Computed values

Crystal	System	Method	Remark	Result
tmeda adsorbed on Al-terminated NiAl(100)	tmeda: tetramethylethylenediamine	detailed balance with unit sticking on r2SCAN+rVV10//rev-vdW-DF2	the same calculation in rev-vdW-DF2 missed its lab check on binding energies	desorption rate constant at 200 °C, log10(k/s⁻¹) 0.3; desorption rate constant at 300 °C, log10(k/s⁻¹) 3.6; desorption rate constant at 400 °C, log10(k/s⁻¹) 5.9
amorphous Ga-Zn-O with Ga:Zn = 2:1	O atom (neighbours Ga at 1.84 Å (which has 4 O), Ga at 1.84 Å (5 O), Zn at 2.05 Å (4 O)), sample 5, generated by quenching, no defect introduced	r²SCAN	not checked against measurements; a learned potential made the glass	O 1s binding energy shift without final-state effects, relative to the O average in the defect-free film 0.05 eV
hydrogenated a-Si containing 10 atomic percent hydrogen (represented by H12Si108)	reaction Si-H + NH3 → Si-NH2 + H2 of one molecule with one Si-H bond, scissile Si–H bond of 1.5 Å, picked for low TS energy, attacked Si bound to H at 1.50 Å and Si at 2.35, 2.36, 2.38 Å, leaving H bound to 1 Si	rev-vdW-DF2 on r2SCAN+rVV10 geometries	barely checked against measurements; a learned potential made the glass; other bonds change too; some cells of the glass have a lower form; probably about 0.2 eV too low, to judge by coupled cluster on molecules; the highest of 2 saddles	transition state energy E_TS (referenced to the free gas and pristine glass) 0.73 eV
Ru(0001), with a quarter layer of O in hcp hollows (2×2)	surface Ru atom (bonded to 9 Ru, and to O of the adsorbate; 1.2 Å below the adsorbate-free surface's top heavy atom) beside intact adsorbed SiMe3(OH), coverage 0.99 per nm²	PBEsol ΔSCF on r2SCAN+rVV10 geometries	its lab check passed, but had no case like this	BE(Ru 3d5/2) relative to the Fermi edge with single-line experimental calibration 279.75 eV; Ru 3d5/2 CLS relative to the substrate component -0.24 eV
post-reactive complex in the gas-phase abstraction reaction of MoCl4 with GeH3 to give MoCl3 and GeH3Cl	spin quartet	r2SCAN-D4//ωB97X-D3(BJ)	not checked against measurements	ΔH(298 K) relative to separated reactants -72.8 kJ/mol
amorphous Ga-Zn-O with Ga:Zn = 1:2	Zn atom (bonded to 5 O at 1.94 to 2.43 Å), sample 6, generated by quenching, no defect introduced	HSE06 on r2SCAN geometries	such values missed their lab check; a learned potential made the glass	⁶⁷Zn quadrupole coupling C_Q (eQV_zz/h) 15.7 MHz
monoclinic HfO2	Sr_Hf–Ta_Hf complex, charge 0, spin 1/2, about C1 symmetry, nucleus: Ta with 7 O at 1.86 to 2.23 Å, part of the defect, 3.87 Å from the atom with the most spin	DD-PBE0 on HSE06 geometries	-	Voronoi spin population of the atom 0.000 electrons
bare (111)-oriented platinum surface	adsorbed product of the step Et* → CH2=CH2* + H* (earlier: Et is adsorbed alone), surface coverage 0.94 nm⁻²	r2SCAN on r2SCAN+rVV10 geometries	the program warned about the relaxation's electronic state; the product may have lower forms	Φ_(surface+adsorbate) 5.23 eV